Computed values

Crystal	Symmetry	Case	Theory	Relaxation volume for q = +1, EF at the VBM [Å3]	Charge-state +1 relaxation volume, Fermi level pinned to the conduction band edge [Å3]	dΔE_f/dε for (001) in-plane biaxial strain (positive in tension), q = +1, εF = 0 at the VBM [meV/%]	Lowest slope of formation energy vs. tensile strain among defect orientations, uniaxial stress along [110], charge +1, Fermi level at the valence band maximum [meV/%]	Upper limit over orientations of the formation energy vs. tensile strain slope, uniaxial stress along [110], charge +1, Fermi energy at the valence band edge [meV/%]
diamond cubic Si	Fd-3m	H interstitial defect neighboring Se at a substitutional site (H_{i}–Se_{Si}), energetically preferred configuration in each charge state	DD-r²SCAN	9.5	6.7	-74	-52	-17